DFT results

Ru3Rh13 (Amm2)
functional: r²SCAN
incompressibility: 293 GPa

Mg32Pt16GaSn15 (Fmm2)
functional: r²SCAN
mass per unit volume: 7.70 g/cm3
energy relative to competing phases: 16 meV/atom
atomisation energy per atom: 3.69 eV per atom
D(EF): 0.17 per eV per atom